We ran LDA on marcasite-type RuP2 [Pnnm] and found that its calculated max. energy gap near EF is 0.447 eV and its calculated E_LUMO − E_HOMO is 0.447 eV. As measured, RuP2 (Pnnm) has an optical gap of 1.0 eV (ceramic, 298 K, approximate, sintered, diffuse reflectance).

We ran PBEsol on Cd substituting for Al in La2ScAlO6 [R-3] (1 in 4) and found that its calculated max. energy gap near EF is 3.799 eV and its calculated E_LUMO − E_HOMO is 0.000 eV.